DFT results

When the (100) surface of tetragonal Si<sub>2</sub>Ta<sub>2</sub>Ti (#127) (slab thickness = 13.2 Å) is calculated with PET-OMat-S (machine-learned potential), the surface energy is 2.61 J/m². When rhombohedral CoSiV (#166) is calculated with r2SCAN (remark: doubtful: the gap is so narrow that the bands may be inverted), the mean electron mass is 4.36 electron masses. We ran HSE06 on the (101) surface of tetragonal Ca<sub>4</sub>PSn (#123) (slab thickness = 16.4 Å) and found that its calculated band gap is 0.00 eV. We ran PBEsol+SOC on RuCo2CuAl4 (I4/mmm) and found that its density of states within about 0.2 eV of the Fermi level is 0.386 states/eV per atom. When Si<sub>Sn</sub> in rhombohedral Fe<sub>2</sub>O<sub>6</sub>SnTl (#146) (sublattice concentration 1/4) is calculated with MGGAC (remark: doubtful: the cells may differ in a second way, such as a distortion that only some of them made, so their differences needn't come from the stated change), the density of states within about 0.4 eV of the Fermi level is 0.362 states/eV per atom, the spin polarisation near the Fermi level is -29.79 % and the net spin moment of the cell is 1.656 μB. We ran r2SCAN+rVV10 on tetragonal Mo<sub>3</sub>Nb<sub>4</sub>W (#123) and found that its density of states within about 0.4 eV of the Fermi level is 0.678 states/eV per atom. We ran PBEsol on cubic Al<sub>3</sub>GaMn<sub>4</sub>Nb<sub>4</sub>Ru<sub>4</sub> (#215) and found that its density is 8.655 g/cm³, its mean distance to the nearest neighbour is 2.609 Å, its lattice constant a is 6.036 Å, its mean distance from Ga to its 8 nearest neighbours is 2.620 Å and its mean distance from Al to its 8 nearest neighbours is 2.612 Å. When the (010) surface of orthorhombic CaO<sub>3</sub>Zr (#63) (slab thickness = 5.2 Å) is calculated with r2SCAN, the ionization potential is 3.34 eV. We ran PBEsol on Pt2AgGa (Fmmm) and found that its calculated band gap is 0.00 eV. We ran v2-sregTM on neutral C<sub>i</sub> in monoclinic AlAu<sub>8</sub> (#12) (supercell of 27 atoms) and found that its density of states within about 0.4 eV of the Fermi level is 0.305 states/eV per atom. When orthorhombic Au<sub>2</sub>Cl<sub>5</sub>K<sub>8</sub>Te (#65) (distant pair) is calculated with r2SCAN, the shortest distance between the two Te atoms is 6.504 Å. We ran r2SCAN+D3(BJ) on neutral Sb<sub>i</sub> in rhombohedral Al<sub>6</sub>As<sub>5</sub>Sb (#146) (supercell of 48 atoms) and found that its net spin moment of the cell is 1 μB and its largest spin moment on one atom is 0.192 μB.